{"compound": "clean Pt(111) surface", "system": "one impact of a neutral 4 eV Xe atom, incident at 45° from the normal, on a line that passes 1.59 Å from Pt at the top and 1.69 Å from Pt at the top, slab at 0 K", "method": "r²SCAN molecular dynamics", "remark": "one trajectory, not a mean", "maximum Xe penetration depth (measured from the highest target atom, negative above it) [Å]": -1.98, "minimum projectile–Pt distance along the trajectory [Å]": 2.36, "highest single-atom platinum recoil energy in the target [eV]": 0.49}